triclinic Ta₂NbWO₈ (P1̄, no. 2)
functional: PET-MAD-S 1.6 (machine-learned potential)
atomic volume: 11.6 Å3/atom

orthorhombic SnPt₃S₄ (Pmmm, no. 47)
functional: LDA
lattice parameter along the a axis: 3.425 Å
unit-cell edge length b: 3.589 Å
c lattice constant: 12.85 Å
calculated density: 8.748 g/cm^3
mean distance to the closest neighbouring atom: 2.333 Å